Calculated properties

formula; case; method; remark; ¹¹⁵In NQCC (C_Q) [MHz]; EFG tensor asymmetry
a-InGaZnO (In:Ga:Zn = 2:1:1); In atom (bonded to 5 O at 2.04 to 2.36 Å), quenched, defect-free, sample ID 4; r²SCAN; "such values missed their lab check, which had only other elements; a learned potential made the glass"; -327; 0.88